Calculated properties

## GaAlN2, (110)-oriented film, thickness ≈ 10 Å, indexed as {100} in the underlying cubic cell
PBEsol results
conduction band minimum below the vacuum level: 3.7 eV